a-Al₂O₃ (7.2 OH/nm²), tricarbonyl(trimethylenemethane)ruthenium adsorbed on a full inhibitor layer of bis(dimethylamino)dimethylsilane (bound by SiMe2(NMe2)2 + H* → SiC4H12N* + C2H7N; 1.8 per nm²), less one molecule per cell,, 1.11 nm² periodic slab model by optB88-vdW//r²SCAN+rVV10 (remark: not checked against measurements; one patch of a glass that a learned potential made; the slab has a lower form) -> molecular adsorption energy (negative if bound) -0.97 eV